DFT results

r²SCAN + transition-state theory with r²SCAN vibrations predicts that tungsten disilicide (I4/mmm, no. 139) (W excess of 0.2 at.%) (remark: this method missed its lab check on diffusion in compounds; a lower path may exist; uses lower magnetic states in which it wasn't relaxed; may not be converged with the cell's size) has a Arrhenius activation energy at 300 °C of the net-transport (not tracer) diffusivity of W (along c) of 3.47 eV, a log10 of the net-transport (not tracer) diffusivity of W in cm²/s at 100 °C (along c) of -50.6, a log10 of the net-transport (not tracer) diffusivity of W in cm²/s at 300 °C (along c) of -34.3, a log10 of the net-transport (not tracer) diffusivity of W in cm²/s at 400 °C (along c) of -29.8, a prefactor of the net-transport (not tracer) diffusivity of W (along c) of 0.0002 cm²/s and an activation volume of the net-transport (not tracer) diffusivity of W (along c) of 0.34 atomic volumes.